LAK on r2SCAN geometries predicts that an In atom (neighbours O at 2.18, 2.20, 2.22, 2.22, 2.25 and 2.32 Å; nearest metal Zn at 3.06 Å; 3.92 Å from the defect) at an O vacancy (charge +1; the missing O was bonded to 2 In and 2 Zn; nearest metals In at 2.1 Å, Zn at 2.4 Å, In at 2.4 Å, Zn at 2.8 Å and Zn at 3.8 Å) in amorphous InGaZnO4 (remark: a learned potential made the glass; it may ionize in a larger cell; this form is never the stable one in HSE06) has a s-orbital spin population in the atom's PAW sphere of 0.012 electrons, an α minus β p-electron population in the atom's PAW sphere of 0.002 electrons and a n_d↑ − n_d↓ in the atom's PAW sphere of 0.000 electrons.